compound & symmetry & case & functional & remark & result \\
\hline
3C-silicon carbide & - & Sn-for-C substitution, charge +2, 2 unpaired electrons, no free-carrier scattering & HSE06 (partly with r2SCAN force constants) + T-matrix and Boltzmann transport & the same calculation in r2SCAN missed its lab check on dopants that give free carriers; the defect's scattering is probably a little low; leaves out scattering by the defect's spin or reorientation; may not be converged in the phonon mesh; rough, as its electronic state depends on the k-points & critical defect concentration for a 10% drop in κ$_L$ at room temperature 1.4e+18 cm^-3; critical defect concentration for a 50% drop in κ$_L$ at room temperature 2.5e+19 cm^-3 \\
cubic BAs & F-43m & Na on B's site, charge -2, Na relaxed off the site, like an interstitial beside a vacancy, no free-carrier scattering & r2SCAN + T-matrix and Boltzmann transport & this method missed its lab check on dopants that give free carriers & critical defect concentration for a 10% drop in κ$_L$ at room temperature 2.7e+17 cm^-3; critical defect concentration for a 50% drop in κ$_L$ at room temperature 2.7e+18 cm^-3 \\
monoclinic gallium(III) oxide & - & Mn-for-Ga substitution, octahedral Ga site, neutral, 4 unpaired electrons, averaged over directions & HSE06 (partly with r2SCAN force constants) + T-matrix and Boltzmann transport & the same calculation in r2SCAN missed its lab check; leaves out scattering by the defect's spin or reorientation & critical defect concentration for a 10% drop in κ$_L$ at room temperature 2.6e+20 cm^-3 \\
zinc-blende boron phosphide & - & Al interstitial defect, charge +2, 1 unpaired electron, no free-carrier scattering & r2SCAN + T-matrix and Boltzmann transport & this method missed its lab check on dopants that give free carriers; leaves out scattering by the defect's spin or reorientation; the force constants are rough; sensitive to a small gap between the defect's levels & critical defect concentration for a 10% drop in κ$_L$ at room temperature 5.2e+18 cm^-3; critical defect concentration for a 50% drop in κ$_L$ at room temperature 8.1e+19 cm^-3 \\
diamond-cubic germanium & - & substitutional Ir, charge -1, no free-carrier scattering & r2SCAN + T-matrix and Boltzmann transport & this method missed its lab check on dopants that give free carriers; rough, as its electronic state depends on the k-points & critical defect concentration for a 10% drop in κ$_L$ at room temperature 1.1e+18 cm^-3; critical defect concentration for a 50% drop in κ$_L$ at room temperature 3.4e+19 cm^-3 \\
cubic diamond (carbon) & - & substitutional Cr, charge -1, 1 unpaired electron, no free-carrier scattering & r2SCAN + T-matrix and Boltzmann transport & this method missed its lab check on dopants that give free carriers; leaves out scattering by the defect's spin or reorientation; rough, as its electronic state depends on the k-points & critical defect concentration for a 10% drop in κ$_L$ at room temperature 1.4e+18 cm^-3; critical defect concentration for a 50% drop in κ$_L$ at room temperature 2.1e+19 cm^-3 \\
alpha-Al2O3 & R-3c & interstitial N, charge +3, no free-carrier scattering, averaged over directions & HSE06 (partly with r2SCAN force constants) + T-matrix and Boltzmann transport & the same calculation in r2SCAN missed its lab check on dopants that give free carriers; the defect's scattering is probably a little low & critical defect concentration for a 10% drop in κ$_L$ at room temperature 2.3e+19 cm^-3; critical defect concentration for a 50% drop in κ$_L$ at room temperature 3.8e+20 cm^-3 \\
wurtzite zinc(II) oxide & - & Ba-for-Zn substitution, neutral, averaged over directions & HSE06 (partly with r2SCAN force constants) + T-matrix and Boltzmann transport & the same calculation in r2SCAN missed its lab check; may not be converged in the phonon mesh & critical defect concentration for a 10% drop in κ$_L$ at room temperature 4.1e+18 cm^-3; critical defect concentration for a 50% drop in κ$_L$ at room temperature 1.1e+20 cm^-3 \\
zinc-blende indium(III) phosphide & - & N interstitial defect, neutral, 1 unpaired electron & r2SCAN + T-matrix and Boltzmann transport & this method missed its lab check; leaves out scattering by the defect's spin or reorientation; rough, as an atom is too loosely held to be harmonic & critical defect concentration for a 10% drop in κ$_L$ at room temperature 2e+18 cm^-3; critical defect concentration for a 50% drop in κ$_L$ at room temperature 4.1e+19 cm^-3 \\
zinc-blende GaSb & F-43m & vacancy on Sb's site, charge +1, no free-carrier scattering & r2SCAN + T-matrix and Boltzmann transport & this method missed its lab check on dopants that give free carriers; the defect's scattering is probably a little low; a lower structure may have been missed; this charge state may not be the stable one & critical defect concentration for a 10% drop in κ$_L$ at room temperature 1.3e+18 cm^-3; critical defect concentration for a 50% drop in κ$_L$ at room temperature 2.2e+19 cm^-3 \\
zinc-blende GeSi & - & Mg-for-Si substitution, ordered model, neutral, 2 unpaired electrons & PBEsol (partly with r2SCAN force constants) + T-matrix and Boltzmann transport & the same calculation in r2SCAN missed its lab check; leaves out scattering by the defect's spin or reorientation; the change in the bonds probably reaches beyond the atoms calculated; rough, as its electronic state depends on the k-points; the real, disordered material conducts heat much less well & critical defect concentration for a 10% drop in κ$_L$ at room temperature 1.6e+18 cm^-3; critical defect concentration for a 50% drop in κ$_L$ at room temperature 3.5e+19 cm^-3 \\
wurtzite InN & P63mc & Ti on In's site, charge +1, no free-carrier scattering, averaged over directions & r2SCAN + T-matrix and Boltzmann transport & this method missed its lab check on dopants that give free carriers; the defect's scattering is probably a little low & critical defect concentration for a 10% drop in κ$_L$ at room temperature 7.5e+18 cm^-3; critical defect concentration for a 50% drop in κ$_L$ at room temperature 1.6e+20 cm^-3 \\